Computed values

With r2SCAN+rVV10, we obtain for wurtzite GaN alloyed with Ca and Zr at 8.33% and 8.33% of the cation sites, respectively (stress-free, Ga₄₀Ca₄Zr₄N₄₈ SQS supercell, one configuration) (remark: not checked against measurements) a basal-plane static dielectric constant at fixed strain of 10.58 and a clamped static relative permittivity along the c axis of 12.61. With DFT (LDA), we obtain for wurtzite-type GaN with scandium substituted on 41.7% of the cation sites ((0001) film, equibiaxial strain -1%, one SQS realization, cell contents Ga₂₈Sc₂₀N₄₈) (remark: not checked against measurements) a basal-plane static dielectric constant at fixed strain of 11.04 and a clamped static relative permittivity along the c axis of 13.46. Calculations on wurtzite AlN alloyed with Zn and Ti at 16.7% and 16.7% of the cation sites, respectively ((0001) film, equibiaxial strain 0%, one SQS realization, cell contents Al₃₂Zn₈Ti₈N₄₈) with DFT-PBEsol (remark: not checked against measurements) yield a basal-plane static dielectric constant at fixed strain of 10.58 and a clamped static relative permittivity along the c axis of 13.28. With DFT-PBEsol, we obtain for wurtzite Al0.75Sc0.25N with La on 8.33% of the cation sites (stress-free, one quasi-random Al32Sc12La4N48 cell) a basal-plane static dielectric constant at fixed strain of 11.45 and a clamped static relative permittivity along the c axis of 15.78. With r2SCAN+rVV10, we obtain for wurtzite AlN alloyed with Ca and Si at 16.7% and 16.7% of the cation sites, respectively ((0001) film, equibiaxial strain 0%, one SQS realization, cell contents Al₃₂Ca₈Si₈N₄₈) (remark: not checked against measurements) a basal-plane static dielectric constant at fixed strain of 9.11 and a clamped static relative permittivity along the c axis of 10.88. With DFT-r2SCAN, we obtain for wurtzite AlN alloyed with Zn and Sn at 4.17% and 4.17% of the cation sites, respectively (stress-free, Al₄₄Zn₂Sn₂N₄₈ SQS supercell, one configuration) a basal-plane static dielectric constant at fixed strain of 8.08 and a clamped static relative permittivity along the c axis of 9.53. Calculations on wurtzite GaN with Li on 2.08% of the cation sites and Zr on 4.17% of the cation sites (stress-free, one quasi-random Ga45Zr2LiN48 cell) with DFT-HSE06 (remark: not checked against measurements) yield a basal-plane static dielectric constant at fixed strain of 9.64 and a clamped static relative permittivity along the c axis of 11.01. With DFT (LDA), we obtain for wurtzite GaN alloyed with Mg and Hf at 8.33% and 8.33% of the cation sites, respectively ((0001) film, equibiaxial strain 0%, one SQS realization, cell contents Ga₄₀Mg₄Hf₄N₄₈) (remark: not checked against measurements) a basal-plane static dielectric constant at fixed strain of 10.11 and a clamped static relative permittivity along the c axis of 12.22. Calculations on wurtzite Al0.67Sc0.33N with La on 16.7% of the cation sites ((0001) film at 0% biaxial strain, one quasi-random Al24Sc16La8N48 cell) with DFT (LDA) (remark: not checked against measurements) yield a basal-plane static dielectric constant at fixed strain of 14.16 and a clamped static relative permittivity along the c axis of 17.50. Calculations on wurtzite GaN alloyed with Zn and Hf at 16.7% and 16.7% of the cation sites, respectively ((0001) film, equibiaxial strain +2%, one SQS realization, cell contents Ga₃₂Zn₈Hf₈N₄₈) with DFT (LDA) (remark: not checked against measurements) yield a basal-plane static dielectric constant at fixed strain of 11.57 and a clamped static relative permittivity along the c axis of 15.96. With DFT-r2SCAN, we obtain for wurtzite AlN with B on 4.17% of the cation sites (stress-free, one quasi-random Al46B2N48 cell) a basal-plane static dielectric constant at fixed strain of 8.01 and a clamped static relative permittivity along the c axis of 9.35. Calculations on hexagonal wurtzite Al₀.₆₇Sc₀.₃₃N with a cation-site Zn fraction of 8.33% and an anion-site O fraction of 8.33% (stress-free, Al₂₈Sc₁₆Zn₄N₄₄O₄ SQS supercell, one configuration) with DFT-HSE06 yield a basal-plane static dielectric constant at fixed strain of 9.24 and a clamped static relative permittivity along the c axis of 16.13. With DFT-r2SCAN, we obtain for wurtzite-type AlN with gadolinium substituted on 33.3% of the cation sites ((0001) film, equibiaxial strain -2%, one SQS realization, cell contents Al₃₂Gd₁₆N₄₈) (remark: not checked against measurements) a basal-plane static dielectric constant at fixed strain of 10.87 and a clamped static relative permittivity along the c axis of 12.82. With DFT-HSE06, we obtain for B-doped wurtzite AlN with B on 8.33% of cation sites, confined to alternate (0001) planes (Al₄₄B₄N₄₈ cell at its equilibrium lattice parameters) a basal-plane static dielectric constant at fixed strain of 8.26 and a clamped static relative permittivity along the c axis of 9.35. Calculations on Y-doped wurtzite AlN with Y on 8.33% of cation sites, confined to alternate (0001) planes (Al₄₄Y₄N₄₈ cell at its equilibrium lattice parameters) with DFT-PBEsol yield a basal-plane static dielectric constant at fixed strain of 9.04 and a clamped static relative permittivity along the c axis of 10.63. Calculations on wurtzite-type GaN with antimony substituted on 16.7% of the cation sites (stress-free, Ga₄₀Sb₈N₄₈ SQS supercell, one configuration) with DFT (LDA) (remark: not checked against measurements; the gap is narrow, which makes responses unsure) yield a basal-plane static dielectric constant at fixed strain of 19.38 and a clamped static relative permittivity along the c axis of 21.41.